Computed values

* In₂Se₂S (Cc, no. 9): DFT (r2SCAN) crystal density 4.79 g/cc, formation energy with respect to competing phases 25 meV/atom, cohesive energy (E_coh) 3.25 eV atom⁻¹
* SrGe₇P₁₀ (P1, no. 1): DFT (PBEsol) crystal density 3.98 g/cc, formation energy with respect to competing phases 60 meV/atom
* Ag₄In₄WO₄(SeO₄)₇ (Cm, no. 8): DFT (r2SCAN) crystal density 4.99 g/cc, formation energy with respect to competing phases 9 meV/atom, cohesive energy (E_coh) 3.88 eV atom⁻¹
* LiAuGa (P-6m2, no. 187): DFT (r2SCAN) crystal density 9.31 g/cc, formation energy with respect to competing phases 56 meV/atom, cohesive energy (E_coh) 3.05 eV atom⁻¹, N(E_F) 0.38 per eV per atom
* Rb2TiP2 (Ibam): optB86b-vdW crystal density 3.00 g/cc, formation energy with respect to competing phases 6 meV/atom
* tribarium diarsenate (R-3m, no. 166): DFT (r2SCAN) crystal density 5.57 g/cc, formation energy with respect to competing phases -171 meV/atom, cohesive energy (E_coh) 5.15 eV atom⁻¹ [experimental value: density 5.6 g/cm³ (trigonal)]
* Mo2SbS2 (C2/m): DFT (r2SCAN) crystal density 5.93 g/cc, cohesive energy (E_coh) 4.39 eV atom⁻¹, N(E_F) 0.419 per eV per atom
* RbCu₂I₃ (Pnma, no. 62): DFT (r2SCAN) crystal density 4.75 g/cc, formation energy with respect to competing phases 3 meV/atom, cohesive energy (E_coh) 2.77 eV atom⁻¹